Computed values

| compound | space group | system | theory | remark | highest zone-center phonon frequency [cm⁻¹] |
|---|---|---|---|---|---|
| Li2InGaSe4 | I-4 | - | GGA-PBEsol | without LO-TO splitting | 357 |
| CuGaRhTi | F4̄3m | +2.4% biaxial strain in the (111) plane | GGA-PBEsol | without LO-TO splitting | 238 |
| MoRuVW | F4̄3m | - | PET-OMAD-S (machine-learned potential) | without LO-TO splitting | 239 |
| La₄MgZn | P4/mmm | - | PET-MAD-S 1.6 (machine-learned potential) | without LO-TO splitting | 193 |
| CaPt3B | P4mm | - | HSE06 | without LO-TO splitting | 604 |
| B₂GaInN₄ | I4̄2m | at 1.5 GPa | r²SCAN | without LO-TO splitting | 913 |
| C₂N₂TaZr₃ | R3̄m | +3% biaxial strain in the (0001) plane | r²SCAN | without LO-TO splitting | 628 |
| Al₃N₄Sc | R3m | - | GGA-PBEsol | without LO-TO splitting | 805 |
| CaMg2Ga2N4 | Cm | - | r²SCAN | without LO-TO splitting | 750 |
| S₂Sb₃ | R3̄m | - | PET-OMAD-S (machine-learned potential) | without LO-TO splitting | 213 |
| Te₂V₃ | I4/mmm | - | rVV10 | without LO-TO splitting | 323 |
| ScNbRuFe | F-43m | - | MACE-MPA-0 (machine-learned potential) | without LO-TO splitting | 270 |
| ScCuSe2 | R-3m | - | GGA-PBEsol | without LO-TO splitting | 330 |
| Li₃Se₂TaTe₂ | Cmm2 | - | GGA-PBEsol | without LO-TO splitting | 388 |
| As₂Ga₅Sb₃ | Imm2 | - | GGA-PBEsol | without LO-TO splitting | 251 |
| Cs₂I₄Te | I4/mmm | - | r2SCAN+D4 | without LO-TO splitting | 126 |